First-principles data

- YAl₃N₄ (Pmmm): PET-OMAD-S (machine-learned potential) formation energy -1.25 eV per atom
- Na₂O₆IBr (P2₁): MACE-MPA-0 (machine-learned potential) average volume per atom 16.4 Å^3/atom
- WS2 (P63/mmc), sheet, 4 layers: PBE+D3(BJ) directionally averaged hole effective mass (harmonic mean) 0.630 m_0
- Ba₂F₂ICl (P4mm): DFT (PBE) average volume per atom 27.3 Å^3/atom
- Y₂InAlO₆ (R3): DFT (LDA) formation energy -3.26 eV per atom
- Sn₂SiGe₃ (11-20) (P3m1), 8.5 Å film, hydrogen-capped: DFT (PBE) nucleus-to-nucleus film thickness excluding hydrogen atoms 6.552 Å, closest contact distance among atoms other than hydrogen 2.438 Å
- Al₄TeSeS₂, 2D slab: HSE06@PBE (remark: doubtful) conduction band minimum below the vacuum level 3.60 eV
- TaTi₂Se₆, P-on-Se substitution (next to 3 Ti) in a sheet, 8.33% P: DFT (PBEsol) density of states N(E) averaged over approximately E_F ± 0.4 eV 0.364 states/eV per atom